Calculated properties

the elementary step BH₂* + * → BH* + H* on Rh(211) was studied in rev-vdW-DF2, where its transition-state B–H bond length for the bond being broken equals 1.61 Å, its ν_imag of the transition state (magnitude, slab frozen) equals 246 1/cm, its net adsorbate charge at the transition state from Bader analysis equals -0.01 e and its zero-point vibrational energy correction to the forward reaction barrier equals -0.01 eV. the reaction BH2* → BH* + H* on Cu(111) was studied in rev-vdW-DF2, where its transition-state B–H bond length for the bond being broken equals 1.94 Å, its ν_imag of the transition state (magnitude, slab frozen) equals 628 1/cm, its net adsorbate charge at the transition state from Bader analysis equals -0.20 e and its zero-point vibrational energy correction to the forward reaction barrier equals -0.08 eV. the elementary step BHF* + * → BF* + H* on Mo(111) was studied in rev-vdW-DF2, where its transition-state B–H bond length for the bond being broken equals 1.71 Å, its ν_imag of the transition state (magnitude, slab frozen) equals 396 1/cm, its net adsorbate charge at the transition state from Bader analysis equals -0.85 e and its zero-point vibrational energy correction to the forward reaction barrier equals -0.08 eV. Within rev-vdW-DF2, the elementary step BHOH* + * → BOH* + H* on W(110) is found to have a transition-state B–H bond length for the bond being broken of 1.68 Å, a ν_imag of the transition state (magnitude, slab frozen) of 445 1/cm, a net adsorbate charge at the transition state from Bader analysis of -0.65 e and a zero-point vibrational energy correction to the forward reaction barrier of -0.10 eV. the elementary step BHF* + * → BF* + H* on Ir(211) was studied in rev-vdW-DF2 (remark: the saddle is mainly another motion than the bond's breaking), where its transition-state B–H bond length for the bond being broken equals 1.23 Å, its ν_imag of the transition state (magnitude, slab frozen) equals 216 1/cm, its net adsorbate charge at the transition state from Bader analysis equals 0.08 e and its zero-point vibrational energy correction to the forward reaction barrier equals -0.02 eV. the reaction BH3* → BH2* + H* on Ru(10-11) was studied in rev-vdW-DF2, where its transition-state B–H bond length for the bond being broken equals 1.65 Å, its ν_imag of the transition state (magnitude, slab frozen) equals 423 1/cm, its net adsorbate charge at the transition state from Bader analysis equals -0.31 e and its zero-point vibrational energy correction to the forward reaction barrier equals -0.12 eV. the reaction BHCl* → BCl* + H* on Ni(111) was studied in rev-vdW-DF2, where its transition-state B–H bond length for the bond being broken equals 1.75 Å, its ν_imag of the transition state (magnitude, slab frozen) equals 507 1/cm and its net adsorbate charge at the transition state from Bader analysis equals -0.04 e.